Simulation summary

* SnO2 (P42/mnm) with Mn on 4.17% of the Sn sites (1.1×10²¹ cm⁻³), periodic array of neutral dopants, at the undoped r2SCAN lattice, no spin-orbit coupling: LAK on r2SCAN geometries (remark: not checked against measurements) mean energy of the second-lowest minority-spin Mn d level in the conduction band (above the valence band edge) 3.09 eV, bottom of the second-lowest minority-spin Mn d level in the conduction band (above the valence band edge) 3.00 eV, top of the second-lowest minority-spin Mn d level in the conduction band (above the valence band edge) 3.16 eV, filling of the second-lowest minority-spin Mn d level in the conduction band 0.0 %, share on Mn of the second-lowest minority-spin Mn d level in the conduction band 87 %